| formula | space group | case | method | remark | result |
|---|---|---|---|---|---|
| hydrogenated amorphous silicon, with 10% H (modelled as H12Si108) | - | reaction Si-H + H2S → Si-SH + H2 of one molecule with one Si-H bond, lowest found in a search over such bonds | r²SCAN on r²SCAN+rVV10 geometries | the same calculation in r2SCAN+rVV10 missed its lab check on reaction energies; a learned potential made the glass; some cells of the glass have a lower form | E(reacted glass) + E(gas-phase by-product) − E(pristine glass) − E(gas-phase reactant) -0.43 eV |
| cubic Rh | Fm3̄m, cubic | cleavage fracture on a (111) plane decorated with Co_Rh substitutional defects, 4.0 Co atoms/nm² (1 per 4 primitive surface cells), charge-neutral supercell, cleaved between atomic layers 2.19 Å apart | PBEsol on rescaled r²SCAN geometries | the same calculation in r2SCAN missed its lab check | relaxed ΔW_sep per Co atom (bulk-to-surface E_seg, negative if embrittling) 0.00 eV; relative change in relaxed work of separation with respect to the pure crystal 0.0 % |
| MoP(PF₃) bound to the (001) face of β-Mo₂N terminated by both molybdenum and nitrogen | - | - | r²SCAN+rVV10//rev-vdW-DF2 | the same calculation in rev-vdW-DF2 missed its lab check | E_form using solid Mo and HF, PH₃ and H₂ gases as references -4.21 eV |
| Ni(PF₃)₄ adsorbed on the Ni/Si-terminated NiSi(111) surface | - | - | detailed balance with unit sticking on optB88-vdW//rev-vdW-DF2 | the same calculation in rev-vdW-DF2 missed its lab check on binding energies | base-10 logarithm of the desorption rate constant in s⁻¹ at 200 °C 9.8; base-10 logarithm of the desorption rate constant in s⁻¹ at 300 °C 11.0; base-10 logarithm of the desorption rate constant in s⁻¹ at 400 °C 11.8 |
| amorphous Ga-Zn oxide (Ga:Zn = 1:1) | - | Ga atom (bonded to 4 O; 2.82 Å from the defect) at interstitial H (charge +1; as a hydroxyl; nearest metals Zn at 2.5 Å, Ga at 2.5 Å, Zn at 2.5 Å, Zn at 2.6 Å and Ga at 2.8 Å) | r2SCAN | not checked against measurements; a learned potential made the glass; includes a lasting rearrangement of the glass; without the cell's charged background, about 0.2 eV higher per unit of positive charge; with the core hole its sign may differ | Ga 1s XPS binding energy shift (initial-state approximation) referenced to the mean of all Ga sites in the defect-free film 0.43 eV; initial-state ΔBE(Ga 1s) vs. the same atom without the defect 0.43 eV |
| tetragonal TiPbO₃ | P4mm, tetragonal | fluorine in an interstitial position (Fᵢ) | r²SCAN with HSE06 band edges | a lower state may be missing; the guest may have taken a host atom's site; a further charge may be stable | max. stable charge state q 1 e |
| interstitial hydrogen in amorphous indium titanium oxide (In:Ti = 5:1) | - | Δμ = 0 relative to ½H₂, E_F = CBM, sample 4 with 155 atoms | DD-PBE0 | a learned potential made the glass; the activation energy is too high, to judge by measurements on In-Ga-Zn oxides | combined formation (lowest) and long-range migration energy, E_f + E_b, in the +1 charge state 0.62 eV |
| diamond-cubic Ge | Fd-3m | Ga on Ge's site next to S on Ge's site, net spin 0 μB at charge +1 and 1 μB at charge 0 | HISS | this method missed its lab check | (+/0) defect level above the top of the valence band 0.82 eV; (+/0) defect level below the bottom of the conduction band 0.24 eV |